Computed values

N-decorated O vacancy near the interface of amorphous HfO2 on amorphous In3GaZn2O8, in the amorphous In3GaZn2O8, 0.5 Å away from interface 2 by r²SCAN (remark: one site in one model; a metastable level in HSE06; the glass itself may hold the carrier; the defect moves or rebonds away from this site; includes a wider rearrangement of the stack; the same calculation in HSE06 missed its lab check) → transition level above valence band of amorphous In3GaZn2O8 (+5/+4) 0.53 eV